Computed values

According to TM, tetragonal SnTiGe2Te2 (P4mm) has a computed electronic band gap of 0.00 eV.
At the MS-PBEl level, cubic Si4C3Ge (P-43m) shows a volume of 12.8 Å³/atom.
At the MACE-MPA-0 (machine-learned potential) level, L12 ZrPt3 (Pm-3m) (-0.75% biaxial strain in the (001) plane) shows a softest optical mode frequency at q = 0 (negative if unstable) of 110.0 cm⁻¹.
At the HSE06+BSE level, hexagonal NaLuO2 (P63/mmc) (+2% uniaxial strain along [1-100], other dimensions held) shows a RI at 589 nm (incl. excitons) of 1.997.
At the DD-RSH-CAM level, Th3P4-type Ti3N4 (I-43d) shows a computed lowest direct band-gap energy E_dir of 0.985 eV.
According to HSE06, BeZn3TeS3 (R3m) has a ΔEf of -0.84 eV/atom.
According to MACE-MPA-0 (machine-learned potential), rhombohedral Mg2Sc3AlO8 (R-3m) has a ΔEf of -3.31 eV/atom.
According to r²SCAN, orthorhombic Cs2Cu2Cl2IBr (Amm2) (+3% uniaxial strain along [001]) has a volume of 32.3 Å³/atom.
At the r²SCAN level, orthorhombic Ta4Au (Fmmm) (-1% biaxial strain in the (010) plane) shows a density of states N(E) averaged over approximately EF ± 0.2 eV of 0.846 states/eV per atom, a strain energy Es of 3.652 meV atom⁻¹ and an average in-plane stress (tensile positive) of -3.379 GPa.
According to r²SCAN, orthorhombic IrSbTe (Pca21) (remark: doubtful) has a hole effective mass (harmonic mean over directions) of 0.292 m₀.
At the HSE12 level, orthorhombic Ca3YLu2Rh6 (Cmmm) shows a computed electronic band gap of 0.00 eV.
At the WC level, trigonal Ga3AlP2Sb2 (P3m1) shows a computed electronic band gap of 0.00 eV.
At the r²SCAN level, monoclinic Ge7C (Cm) (on the lattice of Si7C) shows a ⟨dNN⟩ of 2.152 Å and a Ge-site bond distance averaged over the first neighbor shell of 2.269 Å.
According to PBEsol, tetragonal Zr2TiGa (P4/mmm) (on the lattice of Zr2TiSn) has a ρλ figure of merit for c-axis transport of 17.17 10⁻¹⁶ Ω m².
According to r²SCAN, tetragonal CuCd2GaTe4 (I-42m) has a ΔEf of -0.43 eV/atom.
At the HISS level, tetragonal In6P2As3Sb (P-4m2) shows a computed lowest direct band-gap energy E_dir of 0.841 eV and a hole effective mass (harmonic mean over directions) of 0.143 m₀.